Crystal  Symmetry  Case  Functional  Remark  Result
NaLiMgTe2  P3m1  -  PBEsol  without LO-TO splitting  top zone-centre optical mode 319 cm-1
Ca2P  Pnnm  at the lattice parameters of Sr2P  HSE06  -  DOS near EF (about ±0.2 eV) 0.681 states/eV per atom
BaSr3O3  R3m  -  LAK  -  alloy formation enthalpy from the P-43m parent compounds Ba4O3 and Sr4O3 8.275 meV per atom
LaYO3  P-3m1  at 2.5 GPa  r2SCAN  -  calculated electronic band gap 4.44 eV
Li2AuCl  Fm-3m  -  HSEsol  -  minimum optical phonon frequency ω_min at the Γ point (imaginary modes negative) -51.35 cm-1
BiTe2  C2/m  -  r2SCAN+D3(BJ)  without LO-TO splitting  top zone-centre optical mode 177 cm-1
Y2Ag4GaSi3  Amm2  -  MACE-MPA-0 (machine-learned potential)  -  transverse sound velocity vt of the polycrystalline aggregate 2.553 km/s; θD from elastic constants 317.4 K
BaAg2SnS3Se  P1  -  AM05  -  directionally averaged hole effective mass (harmonic mean) 0.441 m_e
Pb3MgS4  R-3m  -  PBEsol  -  atomic volume 23.6 Å³/atom
Ga3AlPAs3  P3m1  +2% (0001) biaxial strain  mBEEF  -  calculated lowest direct bandgap 0.951 eV
YIn5Bi2O14  C2/m  -  r2SCAN  -  average distance from Y to its 7 nearest neighbors 2.442 Å; average distance from In to its 7 nearest neighbors 2.291 Å
stannite-type Cu2CdSnSe4  -  uniaxial strain ε = +4.5% along [001]  r2SCAN  -  strain-induced change in total energy 5.856 meV per atom; σ (uniaxial, tension positive) 1.801 GPa
Ag2Ni3As  R-3m  -  mBEEF  doubtful: it includes the strain energy of another functional's geometry  formation energy from the elements -0.04 eV per atom
MoGeO2  R-3m  uniaxial strain ε = -2% along [11-20]  r2SCAN  -  minimum optical phonon frequency ω_min at the Γ point (imaginary modes negative) 80.78 cm-1
TbSH  P4/nmm  -  HSE06  -  DOS near EF (about ±0.2 eV) 1.076 states/eV per atom; spin polarisation in the vicinity of the Fermi level -99.54 %; maximum local spin moment 5.955 μ_B
WCo  Pmma  -0.75% (001) biaxial strain  PBEsol  -  atomic volume 12.6 Å³/atom